DFT results

Within r2SCAN, a Na(Bi) center in rhombohedral perovskite BiAlO₃ (substituted fraction x = 1/8) is found to have a substitution energy of 1.62 eV.
A Zn(Al) center in Zr₃AlC₂ MAX phase (substituted fraction x = 1/6) was studied in N12 (remark: doubtful: it includes the strain energy of another functional's geometry), where its substitution energy equals 0.91 eV.